Computed values

Q: What does MACE-MPA-0 (machine-learned potential) give for ordered Cd0.4Zn0.6S0.6Se0.4 (space group No. 166)?
A: The ΔHf is -0.46 eV per atom.

Q: What does CHGNet 0.3.0 (machine-learned potential) give for BaSiO3 (space group No. 166) (+1.5% equibiaxial strain in (0001), other strain components zero)?
A: The E_strained − E_unstrained is 4.961 meV/atom and the average in-plane stress (σxx + σyy)/2 (tensile > 0) is 4.343 GPa.

Task: estimate the r²SCAN result for chalcopyrite ZnGeP2 ((110) biaxial strain, ε = -0.5%).
Answer: harmonic average of the effective mass of holes over crystal directions 0.230 m0, E_strained − E_unstrained 0.631 meV/atom and average in-plane stress (σxx + σyy)/2 (tensile > 0) -0.957 GPa
In the lab, unstrained ZnGeP2 (I-42d) shows a hole mass of 0.5 m_e (260 to 430 K, transport).

Q: What does SevenNet-l3i5 (machine-learned potential) give for RuCo4Ni3 (space group No. 12)?
A: The bulk modulus B0 is 226 GPa.